Formula, Space group, Theory, Remark, Result
lutetium indium vanadium oxide (LuInV2O8), I-4, PBEsol+U, doubtful, hole mass (harmonic mean over directions) 2.268 m_e
calcium mercury fluoride (Ca2HgF6), Immm, DFT-LDA, doubtful, hole mass (harmonic mean over directions) 3.107 m_e
Tl2In3Cl2Br3, Cm, BEEF-vdW, doubtful, hole mass (harmonic mean over directions) 0.498 m_e
Sc2AsPO6, R3m, GGA-PBEsol, -, hole mass (harmonic mean over directions) 4.300 m_e; shear modulus (Hill average) 27.89 GPa; Young's modulus (Hill average) 75.95 GPa; elastic constant C11 181.9 GPa; elastic constant C12 113.9 GPa; elastic constant C13 60.17 GPa